Computed values

With rev-vdW-DF2//r2SCAN+rVV10, we obtain for the reaction Ga-O-H* + TiCl4 → Ga-O-TiCl3* + HCl (next cycle's ligand exchange; following O-H* + GaMe3 → O-GaMe2* + CH4 and then O-GaMe2* + H2O → O-GaMe(OH)* + CH4 and then O-GaMe(OH)* + H2O → O-Ga(OH)2* + CH4; the grafted Ga is bonded to one O and one OH of the surface) on α-cristobalite SiO2(101) with a single-silanol surface concentration of 4.9 × 10¹⁴ cm⁻² (computational cell spanning 1.63 nm^2) (remark: not checked against measurements; the starting surface has a lower form) an adsorption energy prior to reaction (negative values indicate binding) of -0.95 eV, a ΔE from infinitely separated reactants to infinitely separated products of -0.34 eV, a ΔE_rxn (separated reactants → separated products, best site found) of -0.44 eV, a pre-desorption reaction energy E_rxn (vs. separated reactants) of -0.62 eV and a desorption energy E_des of the gaseous product of 0.28 eV.